Computed values

We ran optB88-vdW on PCl5 (space group P21/c) and found that its calculated lowest direct bandgap is 2.316 eV.